Simulation summary

barium magnesium oxide (Ba2MgO3) (space group Immm); BEEF-vdW; atomic volume 18 Å³/atom
Rh3Ir (space group Pm-3m), +3% uniaxial strain along [001]; HSE06; atomic volume 14 Å³/atom
ordered AlP0.75As0.25 (space group R-3m); PBEsol; atomic volume 16 Å³/atom
radium zirconium oxide (RaZrO3) (space group Pm-3m); OFR2; atomic volume 15 Å³/atom